crystal & space group & theory & energy of formation [eV/atom] \\
\hline
rhombohedral BiSbS₃ & R3m & r²SCAN+rVV10 & -0.33 \\
Sc2GaAlTe6 & Cm & r2SCAN & -0.90 \\